First-principles data

first transition state in the aqueous cleavage of the Ge-Si bond of Ge(SiH3)(OH)2-SiH3 (a cluster model of SiGe) by OH⁻ with N(CH3)4⁺, 3 further explicit waters, etchant at 1 mol/L, its parts already together, associative path; at this point: Ge-O forms and 2 H transfers
functional: ωB97M-V/SMD//B3LYP-D4
Ge–Si(leaving group) Wiberg bond index: 0.94
charge of the central Ge in Knizia's intrinsic atomic orbital scheme: 0.85 e
IAO charge q(Si) of the leaving atom: 0.42 e
WBI of the forming Ge–O bond: 0.13

AlCl2(H2O)-AsH2 dissolved in water, reactant, before attack at the bond written as a dash
functional: ωB97M-V/SMD//B3LYP-D4
Al–As(leaving group) Wiberg bond index: 0.90
charge of the central Al in Knizia's intrinsic atomic orbital scheme: 0.99 e
IAO charge q(As) of the leaving atom: -0.24 e
orbital energy of the HOMO: -8.731 eV
lowest unoccupied molecular orbital (LUMO) energy (state may be diffuse): 0.503 eV

H-covered diamond(001)-2×1, reaction H(g) + H* → H2(g) (abstraction by a radical) at a surface C atom, cell cross-section 1.01 nm² parallel to the surface
functional: HSE06-D3(BJ)//r2SCAN+rVV10
remark: r2SCAN+rVV10 missed its lab check on barriers
transition-state energy relative to the adsorbed state: 0.24 eV
relative energy of the transition state (zero = separated reactants): 0.25 eV
backward barrier from the adsorbed products: 0.22 eV
effective energy barrier including the desorption step (largest climb from any state to any later state): 0.25 eV

elementary step Ta(N(CH3)2)_ad → Ta_ad + N(CH3)2_ad on silicon-terminated TaSi2(10-12)
functional: r2SCAN+rVV10//rev-vdW-DF2
remark: this method puts whole depositions too far uphill
ΔE_rxn (species adsorbed separately): 0.67 eV

O(2×1)/Mo(110) with threefold-hollow adsorption at θ_O = 0.5, C atom (bonded to H, 2 C and Zr; one of 5 alike) of intact adsorbed ZrCp(NMe2)3, surface coverage 0.89 nm⁻²
functional: r2SCAN ΔSCF on r2SCAN+rVV10 geometries
remark: its lab check passed, but had no case like this; at best metastable, as a reacted form is lower; a charge-transfer final state, so the main line may lie higher
C 1s core-level binding energy relative to E_F (calibrated against one experimental peak): 284.90 eV

dissociation of adsorbed CHNH into HCN* and H* on Si-terminated t-WSi2(112) (tetragonal)
functional: harmonic transition-state theory on rev-vdW-DF2
remark: this method missed its lab check on barriers; the surface itself rearranges
log10 of the backward rate constant in site⁻¹ s⁻¹ at 300 °C and unit coverages: 2.0

Cu (Fm-3m), adsorbed atomic F on the (111) surface, unreconstructed, with the B step (close-packed, with a triangular microfacet), on the vicinal (332) surface with terraces 11.7 Å wide, one F per 7.6 Å of step
functional: r2SCAN+rVV10 on rescaled PBEsol geometries
remark: not checked against measurements
energy gain on moving from the preferred terrace site to the preferred step site (positive if more stable at the step): 0.28 eV
ΔE_step per unit step length (F, terrace → step): -37 meV/Å
log₁₀ of the step/terrace Boltzmann population ratio per site at 25 °C (lowest-energy site of each, dilute limit): 4.7
log₁₀ of the step/terrace Boltzmann population ratio per site at 200 °C (lowest-energy site of each, dilute limit): 3.0
log₁₀ of the step/terrace Boltzmann population ratio per site at 400 °C (lowest-energy site of each, dilute limit): 2.1

Si(100)-(2×1) passivated with one H per dimer atom (two per dimer), etch step H2O2(g) → H2O (near the surface, with no covalent bond to it) + O (on a further Si and a further Si), with the surface's Si-Si parted (the first reaction of H2O2 near the Si-Ge back bond of (*Ge)2(*SiH)SiH; Ge in place of two of the site's Si neighbours), simulation cell with a 1.18 nm² cross-section parallel to the surface
functional: rev-vdW-DF2//r2SCAN+rVV10
remark: not checked against measurements
binding energy of the reactant on the surface before reaction (negative if bound): -0.26 eV
ΔE from the separated reactants to the product: -4.65 eV

individual Na atom on a free-standing 1H-WS2 membrane with a defect cut from its upper face by removing one W and three S atoms bonded to it, relaxed adsorption geometry, approach from above, periodic sheet of 77 atoms
functional: HSE06+rVV10 on r2SCAN+rVV10 geometries
HOMO energy referenced to vacuum at the atom-bearing face: -5.10 eV
LUMO energy relative to the vacuum level on the atom's side: -4.36 eV

pristine MgO(100) after adsorption of 11.4 HBr/nm², reaction HBr(g) → HBr(surface, split or whole), simulation cell with a 1.41 nm² cross-section parallel to the surface
functional: HSE06//r2SCAN+rVV10
remark: not checked against measurements; a rebuilt layer, which a real surface needn't reach
mean reaction energy between zero coverage and this coverage: -0.91 eV
average ΔE of reaction over the coverage range from 8.5 per nm² to the present coverage: -0.22 eV

solution-phase reaction CH3C(O)OOH + GeH(SiH3)3 → CH3COOH + Ge(OH)(SiH3)3 (solvent: water), un-ionized molecules at 1 M in pure water, without explicit solvation
functional: DLPNO-CCSD(T)/CBS//B3LYP-D4 plus ωB97M-V/SMD solvation
remark: checked against only a few measurements
Gibbs free energy change for the reaction at 25 °C: -349.4 kJ mol⁻¹

the aqueous oxidation of the Si-Si bond of Si(SiH3)(OH)2-SiH3 (a cluster model of silicon) by H2O2 with HF, 3 further explicit waters, etchant at 1 mol/L, its parts already together, multistep oxidation
functional: PBE0-D3(BJ)/SMD//B3LYP-D4
remark: this method missed its lab check; the change with temperature is unreliable
log10 of the per-bond transition state theory rate in s⁻¹ at 80 °C with 1 M preformed etchant complex: 0.3

hydrogen interstitial (H_i) in amorphous In-Ga oxide with In:Ga = 1:2, q = -1, O–H group with O–In = 2.18, 2.21 Å and H···O = 1.94 Å to the next O
functional: r²SCAN
remark: a learned potential made the glass; this method's wavenumbers just missed their lab check
O-H stretching mode frequency (harmonic): 3612 cm⁻¹
r(O–H): 0.970 Å
Bader net charge on hydrogen: 0.57 e

(Ga, Nb) co-doped BaTiO3 perovskite (1 Ga and 1 Nb on Ti sites per 8 f.u.), lowest-energy ordering found, stress-free Cm structure, pseudocubic setting with a ≤ b ≤ c, clamped single-domain response at 0 K
functional: LDA
remark: the same calculation in r2SCAN+rVV10 missed its lab check; the cell is polar, so this may be a frozen ferroelectric's response
smallest principal component of the static permittivity tensor: 56.2
second-largest eigenvalue of the total (electronic + ionic) dielectric tensor: 100
max. principal static k-value: 109

otherwise H-covered Ge(001)-2×1, reaction SiH3Cl(g) → SiH2Cl* + H* (dissociative adsorption) at the two atoms of one dimer (bare Ge and bare Ge), 2.56 nm² cell
functional: rev-vdW-DF2//r2SCAN+rVV10
remark: not checked against measurements
pre-reaction adsorption energy, negative when bound: -0.37 eV
ΔE_rxn from the separated reactants to the product: -1.36 eV

an isolated pair of neutral F and Rb atoms, lowest electronic state found, head-on collision, by centre-of-mass energy
functional: scalar-relativistic MP2
remark: not checked against measurements
minimum internuclear distance at a collision energy of 1 eV: 1.547 Å
minimum internuclear distance at a collision energy of 3 eV: 1.482 Å
minimum internuclear distance at a collision energy of 10 eV: 1.324 Å
minimum internuclear distance at a collision energy of 30 eV: 1.104 Å
minimum internuclear distance at a collision energy of 100 eV: 0.864 Å
minimum internuclear distance at a collision energy of 300 eV: 0.658 Å

*NO → *N + *O on the mixed N/Ti-terminated TiN(100) surface
functional: harmonic transition-state theory on RPBE//rev-vdW-DF2
log10 of the forward rate coefficient in s⁻¹ at 200 °C: 3.2
log10 of the forward rate coefficient in s⁻¹ at 300 °C: 4.9
log10 of the forward rate coefficient in s⁻¹ at 400 °C: 6.1
log10 of the backward rate constant in site⁻¹ s⁻¹ at 300 °C and unit coverages: -5.8

MoOI2 adsorbed on Si-terminated hexagonal MoSi2(10-11)
functional: r2SCAN+rVV10//rev-vdW-DF2
remark: the same calculation in rev-vdW-DF2 missed its lab check on binding energies
adsorption Gibbs free energy ΔG_ads(T, p) at T = 200 °C and p = 10 Pa, harmonic approximation: -3.14 eV
adsorption Gibbs free energy ΔG_ads(T, p) at T = 300 °C and p = 10 Pa, harmonic approximation: -2.83 eV
adsorption Gibbs free energy ΔG_ads(T, p) at T = 400 °C and p = 10 Pa, harmonic approximation: -2.52 eV

4H-SiC, pair made of N at the C position and a Si vacancy, 4H polytype, charge -2, spin 1/2, on the hexagonal site of C and the quasi-cubic site of Si, about C1 symmetry, nucleus: Si with 4 C at 1.83 to 1.90 Å, 1.83 Å from the atom with the most spin, the higher in isotropic coupling's size of 2 such
functional: r2SCAN on HSE06 geometries
remark: the isotropic part lacks core polarization
²⁹Si Fermi contact term: 31.8 MHz
²⁹Si anisotropic hyperfine parameter b (with A∥ = a + 2b): 0.55 MHz

a-InGaZnO4 at a low density of 5.53 g/cm³, 24 In atoms, non-defective cell, melt-quench realization 2
functional: r2SCAN with semicore states
remark: such values missed their lab check, which had only other elements; a learned potential made the glass
absolute indium-115 quadrupolar coupling C_Q averaged over all indium atoms: 218 MHz
⟨abs(C_Q)⟩ of ¹¹⁵In over the 12 sites with 5 In–O bonds each: 258 MHz
⟨abs(C_Q)⟩ of ¹¹⁵In over the 12 sites with 6 In–O bonds each: 179 MHz

alpha-Al2O3, pair made of N at the O position and interstitial H, charge 0, atom: Al with 5 O at 1.85 to 2.02 Å and 1 N at 1.88 Å, 1.9 Å from the defect
functional: r²SCAN
ground-state Bader charge of Al: 2.50 e
defect-induced change in the Bader charge on aluminum: -0.01 e

amorphous HfO2 with 6.7 OH/nm², reaction O-H* + HfI4 → O-HfI3* + HI at a full inhibitor layer of ethanol (bound by EtOH + OH* → C2H5O* + H2O; 5.9 per nm²), cell footprint 1.19 nm²
functional: HSE06-D3(BJ)//r2SCAN+rVV10
remark: not checked against measurements; a lower path may exist; an unconfirmed saddle; one patch of a glass that a learned potential made
ΔE_TS (vs. separated reactants): -0.45 eV
ΔE‡ (from the adsorbed state): 0.63 eV
change in transition-state energy on inhibition, inhibited minus uninhibited, most favourable site on each surface: 2.16 eV

Ru(acac)2 adsorbed on Ru(10-15), acac: acetylacetonate
functional: r2SCAN+rVV10//rev-vdW-DF2
remark: the same calculation in rev-vdW-DF2 missed its lab check
E_f (vs. Ru(s), CH4(g), H2O(g), H2(g)): 7.58 eV

SiH2I2 on Ni/Si-terminated NiSi(111)
functional: optB88-vdW//rev-vdW-DF2
remark: the same calculation in rev-vdW-DF2 missed its lab check on binding energies; some starts fell apart, so it may be short-lived
adsorption Gibbs free energy ΔG_ads(T, p) at T = 200 °C and p = 10 Pa, harmonic approximation: 0.53 eV
adsorption Gibbs free energy ΔG_ads(T, p) at T = 300 °C and p = 10 Pa, harmonic approximation: 0.78 eV
adsorption Gibbs free energy ΔG_ads(T, p) at T = 400 °C and p = 10 Pa, harmonic approximation: 1.03 eV

the aqueous equilibrium [WO2(C3H3O4)(OH)(H2O)] ⇌ [WO2(C3H2O4)(OH)(H2O)]⁻ + H⁺, ligand, in any protonation state: malonate
functional: DLPNO-CCSD(T)/CBS//B3LYP-D4 plus ωB97M-V/SMD solvation with no outer waters and a literature proton hydration energy
remark: the same calculation in ωB97M-V/SMD missed its lab check; the method's mean absolute error on like measurements is 4.4 log units
ionisation constant pKa at 25 °C: -1.0

amorphous Ta2O5 with 4.7 OH/nm², reaction [C4H9S]* + HfCl4 → Cl* + [C4H9S]HfCl3* at a full inhibitor layer of butanethiol (bound by BuSH + OH* → C4H9S* + H2O; 3.1 per nm²), less one molecule per cell,, cell footprint 1.27 nm²
functional: r2SCAN+rVV10
remark: not checked against measurements; one patch of a glass that a learned potential made; the slab has a lower form
energy change of reaction from isolated reactants to adsorbed products: -1.78 eV
energy of the separated products relative to the separated reactants: 0.45 eV

polar o-phase of Hf0.75Zr0.25O2 (Pca2₁), zero external stress, single Hf24Zr8O64 SQS cell, concerted ferroelectric switching by O migration across the cation layers via Pbcm
functional: PBEsol
remark: not checked against measurements
activation barrier for ferroelectric switching: 161.3 meV per formula unit
half the switched polarization along c: 67.3 μC cm⁻²

the aqueous oxidation of the Ge-Sn bond of Ge(OH)3-SnH3 (a cluster model of GeSn) by peracetic acid, 3 further explicit waters, etchant at 1 mol/L, multistep oxidation
functional: ωB97M-V/SMD//B3LYP-D4
remark: this method missed its lab check
Gibbs free energy of the reactant complex relative to the separated reactants at 25 °C: 20.4 kJ mol⁻¹
Gibbs energy of the first transition state relative to the separated reactants (Sn-O forms and Ge-Sn breaks, 25 °C): 93.0 kJ/mol
Gibbs free energy of the intermediate (bond cleaved, nothing in its place) relative to the separated reactants at 25 °C: 64.2 kJ mol⁻¹
Gibbs energy of the second transition state relative to the separated reactants (Ge-O forms, O-O breaks and H transfer, 25 °C): 98.1 kJ/mol
free energy of the product complex with respect to the isolated reactants at 25 °C: -348.4 kJ mol⁻¹

amorphous gallium zinc oxide with an atomic Ga:Zn ratio of 1:2, O atom (bonded to 4 Zn; 3.05 Å from the defect) at an O vacancy (charge 0; the missing O was bonded to 4 Zn; nearest metals Zn at 1.5 Å, Zn at 1.5 Å, Zn at 1.8 Å, Ga at 2.9 Å and Zn at 3.0 Å)
functional: r²SCAN
remark: such values missed their lab check; a learned potential made the glass
¹⁷O quadrupolar coupling constant C_Q: -2.86 MHz
asymmetry parameter of the nuclear quadrupole interaction: 0.28

t-phase Hf0.5Zr0.5O2 (P42/nmc) with 3.12% Cd (cation-site basis) and 1.56% compensating O vacancies (O-site basis), zero external stress, random alloy modelled by one Zr16Hf15CdO63 SQS
functional: r2SCAN+rVV10
remark: this method missed its lab check
average low-frequency dielectric constant at constant strain: 59.2
minimum principal value of the static relative permittivity tensor at fixed strain: 19.1
intermediate principal value of the clamped static dielectric tensor: 68.4
largest eigenvalue of the static dielectric tensor at fixed strain: 90.0

bare W(110) surface versus an amorphous Si3N4 surface with 4.3 NH2 per nm² and 4.3 NH per nm², initial uptake of tricarbonyl(cycloheptatriene)molybdenum after the inhibitor aniline (100 Pa; a full layer wherever it stays), 10 Pa precursor partial pressure
functional: transition-state theory on r2SCAN+rVV10 (no better than guessing on published processes)
remark: this method missed its lab check on sticking probabilities; first steps on ideal surfaces, not a film's selectivity; one patch of a glass that a learned potential made; the slab has a lower form; this approach missed its lab check on selectivity; uptake on W(110) may be too high
decadic logarithm of the uptake rate ratio r(W(110))/r(Si3N4) at 150 °C: 13.5
decadic logarithm of the uptake rate ratio r(W(110))/r(Si3N4) at 250 °C: 12.0
decadic logarithm of the uptake rate ratio r(W(110))/r(Si3N4) at 350 °C: 11.0

non-crystalline In–Ga–Zn oxide with [In]:[Ga]:[Zn] = 5:1:3, O atom (bonded to 3 In; 2.97 Å from the defect) at an O vacancy holding one H (charge +1; as H on metal; the missing O was bonded to 3 In and 1 Zn; nearest metals Zn at 1.8 Å, In at 2.2 Å, In at 2.3 Å, In at 2.5 Å and In at 3.6 Å)
functional: r²SCAN
remark: not checked against measurements; a learned potential made the glass; without the cell's charged background, about 0.2 eV higher per unit of positive charge; with the core hole its sign may differ
O 1s BE shift (initial state only) vs. mean O BE of the defect-free film: -0.25 eV
initial-state O 1s core-level shift (CLS) from the same atom's binding energy in the pristine structure: 0.15 eV